Calculated properties

compound  system  method  remark  ε(+1/-1) − E_VBM, Si0.5Ge0.5 [eV]
interstitial H near the interface of SiO2 on relaxed Si0.5Ge0.5(001)  depth 8.6 Å in Si0.5Ge0.5 (interface 1), 2-fold Si coordination for q = +1, 1-fold for q = -1  r²SCAN  one site in one model; the same calculation in HSE06 missed its lab check  0.18